Computed values

| Formula | Symmetry | Case | Theory | Remark | Lattice thermal conductivity at 300 K (with only the defect's force-constant change, as if it had no mass) [W/(m K)] |
|---|---|---|---|---|---|
| 3C-SiC | F-43m | interstitial Li, charge +1, no free-carrier scattering, 1e20 defects/cm³ | r2SCAN + T-matrix and Boltzmann transport | this method missed its lab check on dopants that give free carriers; the defect's scattering is probably a little low; may not be converged in the phonon mesh | 400 |